DFT results

crystal	method	aluminum-carbon distance in the activated complex (bond being broken) [Å]	abs(ν_imag) at the TS, rigid slab [cm⁻¹]	Q_ads^TS (Bader, net) [e]	zero-point energy correction to the forward activation energy [eV]
reaction Al(C2H5)(Cp)* → Al(Cp)* + C2H5* on Al/Ru-terminated RuAl(110)	rev-vdW-DF2	2.50	115	0.15	-0.03